With DFT (r2SCAN), we obtain for Cu4KTeS2 (P4/mmm, No. 123) a bulk elastic modulus of 51 GPa.
With DFT (r2SCAN), we obtain for Be2Lu2SiO7 (P-42_1m, No. 113) a bulk elastic modulus of 178 GPa.
With DFT (r2SCAN), we obtain for MgAs2 (I4122) a bulk elastic modulus of 43 GPa.
Calculations on Be2BPN4 (I-4) with DFT (r2SCAN) yield a bulk elastic modulus of 274 GPa.
Calculations on MnRaO3 (P6_3/mmc, No. 194) with r2SCAN+U yield a bulk elastic modulus of 90 GPa.
With DFT (r2SCAN), we obtain for Hf4N (P-3m1) a bulk elastic modulus of 142 GPa.
With DFT (r2SCAN), we obtain for InTiPd2 (Fm-3m, No. 225) a bulk elastic modulus of 157 GPa.
With DFT (r2SCAN), we obtain for sulvanite-type copper vanadium selenide a bulk elastic modulus of 40 GPa.
Calculations on Sr5Ge3 (I4/mcm, No. 140) with DFT (r2SCAN) yield a bulk elastic modulus of 32 GPa.
Calculations on ZnNi4Zr (F-43m, No. 216) with DFT (r2SCAN) yield a bulk elastic modulus of 188 GPa.
With r2SCAN+U, we obtain for Sr7Cu24CdO32 (Cmmm) a bulk elastic modulus of 101 GPa.
Calculations on Cu7PbCa8F32 (Cmmm, No. 65) with r2SCAN+U yield a bulk elastic modulus of 78 GPa.
Calculations on Ga26TlSbAs26 (F-43m, No. 216) with DFT (PBEsol) yield a bulk elastic modulus of 67 GPa.
Calculations on Bi2LaO4I (P4/mmm, No. 123) with DFT (r2SCAN) yield a bulk elastic modulus of 66 GPa.
With r2SCAN+rVV10, we obtain for Rh2BaSb2 (C2/c, No. 15) a bulk elastic modulus of 63 GPa.
Calculations on RhGeTe (P2_1/c, No. 14) with r2SCAN+rVV10 yield a bulk elastic modulus of 122 GPa.